Calculated properties

| Compound | Symmetry | Functional | Remark | CBM effective mass [m₀] |
|---|---|---|---|---|
| GaInCdSe2Te2 | C2 | SCAN+rVV10 | - | 0.14 |
| BiNbO4 | Cmc21 | DFT (r2SCAN) | doubtful | 1.03 |
| Pb3S2Se | Immm | DFT (r2SCAN) | doubtful | 0.17 |
| ZnBeS2 | I-42d | r²SCAN-L | - | 0.41 |
| AlGa4InP6 | P3m1 | hybrid DFT (HSE06) | - | 0.38 |
| ordered In0.625Al0.375P | Cm | vdW-DF-cx | doubtful | 0.12 |
| BiCu2KCl6 | R-3 | DFT (r2SCAN) | - | 0.78 |
| AlCdIrTi | F-43m | rVV10 | doubtful: the gap is so narrow that the bands may be inverted | 1.60 |